DFT results

r²SCAN+rVV10 predicts that orthorhombic LiBaBr₃ (No. 40) has a largest squared coupling factor of the longitudinal thickness mode of 29.6 % and a highest longitudinal piezoelectric stress constant of 0.94 C m⁻².
r²SCAN+rVV10 predicts that CsIO2F2 (Pca21) has a largest squared coupling factor of the longitudinal thickness mode of 15.3 %, a maximum longitudinal piezoelectric strain coefficient of 20.6 pC/N, a highest longitudinal piezoelectric stress constant of 0.58 C m⁻², a largest thin-film transverse piezoelectric coefficient e31,f of 0.24 C m⁻², a maximum piezoelectric voltage constant g33 of 351.6 mV m/N and a largest ratio of the squared effective piezoelectric coefficient e31,f to the absolute permittivity of 1.1 GPa.
r²SCAN+rVV10 predicts that orthorhombic NaLi₄I₅ (No. 36) has a largest squared coupling factor of the longitudinal thickness mode of 12.3 %, a maximum longitudinal piezoelectric strain coefficient of 41.0 pC/N, a highest longitudinal piezoelectric stress constant of 0.35 C m⁻², a largest thin-film transverse piezoelectric coefficient e31,f of 0.37 C m⁻², a maximum piezoelectric voltage constant g33 of 646.0 mV m/N and a largest ratio of the squared effective piezoelectric coefficient e31,f to the absolute permittivity of 2.7 GPa.
DFT-r2SCAN predicts that hexagonal KZn(CO₃)F (No. 174) has a largest squared coupling factor of the longitudinal thickness mode of 1.0 %, a maximum longitudinal piezoelectric strain coefficient of 4.2 pC/N, a highest longitudinal piezoelectric stress constant of 0.24 C m⁻², a maximum piezoelectric voltage constant g33 of 71.3 mV m/N, a hydrostatic piezoelectric charge coefficient of 0.0 pC/N and a maximum shear piezoelectric coefficient of 8.4 pC/N.
r²SCAN+rVV10 predicts that tetragonal TlPO₃ (No. 114) has a largest squared coupling factor of the longitudinal thickness mode of 0.1 %, a highest longitudinal piezoelectric stress constant of 0.09 C m⁻², a largest thin-film transverse piezoelectric coefficient e31,f of 0.18 C m⁻², a largest ratio of the squared effective piezoelectric coefficient e31,f to the absolute permittivity of 0.2 GPa and a hydrostatic piezoelectric charge coefficient of 0.0 pC/N.
DFT-r2SCAN gives rhombohedral LiSrBr₃ (No. 161) a largest squared coupling factor of the longitudinal thickness mode of 18.6 %, a maximum longitudinal piezoelectric strain coefficient of 29.5 pC/N, a highest longitudinal piezoelectric stress constant of 0.68 C m⁻², a largest thin-film transverse piezoelectric coefficient e31,f of 0.12 C m⁻², a maximum piezoelectric voltage constant g33 of 265.7 mV m/N and a largest ratio of the squared effective piezoelectric coefficient e31,f to the absolute permittivity of 0.2 GPa.
DFT-r2SCAN predicts that monoclinic GaSbO₃ (No. 7) has a largest squared coupling factor of the longitudinal thickness mode of 14.2 %, a maximum longitudinal piezoelectric strain coefficient of 29.3 pC/N, a highest longitudinal piezoelectric stress constant of 1.59 C m⁻², a largest thin-film transverse piezoelectric coefficient e31,f of 1.67 C m⁻², a maximum piezoelectric voltage constant g33 of 143.9 mV m/N and a largest ratio of the squared effective piezoelectric coefficient e31,f to the absolute permittivity of 17.9 GPa.
DFT-r2SCAN predicts that HoAl3(BO3)4 (R32) has a largest squared coupling factor of the longitudinal thickness mode of 2.3 %, a maximum longitudinal piezoelectric strain coefficient of 5.5 pC/N, a highest longitudinal piezoelectric stress constant of 0.93 C m⁻², a largest thin-film transverse piezoelectric coefficient e31,f of 1.52 C m⁻², a maximum piezoelectric voltage constant g33 of 55.5 mV m/N and a largest ratio of the squared effective piezoelectric coefficient e31,f to the absolute permittivity of 26.5 GPa.
DFT-r2SCAN gives orthorhombic LiMgSCl (No. 31) a largest squared coupling factor of the longitudinal thickness mode of 7.9 %, a maximum longitudinal piezoelectric strain coefficient of 15.1 pC/N, a highest longitudinal piezoelectric stress constant of 0.49 C m⁻², a largest thin-film transverse piezoelectric coefficient e31,f of 0.46 C m⁻², a maximum piezoelectric voltage constant g33 of 245.0 mV m/N and a largest ratio of the squared effective piezoelectric coefficient e31,f to the absolute permittivity of 3.8 GPa.
DFT-r2SCAN predicts that orthorhombic Dy₃GaO₆ (No. 36) has a largest squared coupling factor of the longitudinal thickness mode of 0.4 %, a maximum longitudinal piezoelectric strain coefficient of 2.6 pC/N, a highest longitudinal piezoelectric stress constant of 0.32 C m⁻², a largest thin-film transverse piezoelectric coefficient e31,f of 0.39 C m⁻², a maximum piezoelectric voltage constant g33 of 21.4 mV m/N and a largest ratio of the squared effective piezoelectric coefficient e31,f to the absolute permittivity of 1.3 GPa.
DFT-r2SCAN gives cubic NaBe₄TaO₇ (No. 216) a largest squared coupling factor of the longitudinal thickness mode of 0.0 %, a maximum longitudinal piezoelectric strain coefficient of 0.3 pC/N, a highest longitudinal piezoelectric stress constant of 0.08 C m⁻², a largest thin-film transverse piezoelectric coefficient e31,f of 0.07 C m⁻², a maximum piezoelectric voltage constant g33 of 2.1 mV m/N and a largest ratio of the squared effective piezoelectric coefficient e31,f to the absolute permittivity of 0.0 GPa.
DFT-r2SCAN predicts that triclinic Li₂Dy₃O(BO₃)₃ (No. 1) has a largest squared coupling factor of the longitudinal thickness mode of 3.4 %, a maximum longitudinal piezoelectric strain coefficient of 11.6 pC/N, a highest longitudinal piezoelectric stress constant of 0.66 C m⁻², a largest thin-film transverse piezoelectric coefficient e31,f of 0.75 C m⁻², a maximum piezoelectric voltage constant g33 of 107.0 mV m/N and a largest ratio of the squared effective piezoelectric coefficient e31,f to the absolute permittivity of 5.5 GPa.